Calculated properties

We ran DFT (PBEsol) on the (101̄0) BaLaTe₂ surface (R3̄m) (6.7 Å film) and found that its surface energy per unit area is 0.82 J/m^2.
We ran PET-OMAD-S (machine-learned potential) on the (110) MgTaIr₂ surface (P4/mmm) (4.2 Å film) and found that its surface energy per unit area is 2.18 J/m^2.
When the (100) MgPd₈ surface (I4/mmm) (12.4 Å film) is calculated with HSE06 hybrid DFT (remark: doubtful: it includes the strain energy of another functional's geometry), the surface energy per unit area is 1.59 J/m^2.
When the (100) Co₅Pt₄ surface (I4/mmm) (7.8 Å film) is calculated with DFT (PBEsol), the surface energy per unit area is 2.54 J/m^2.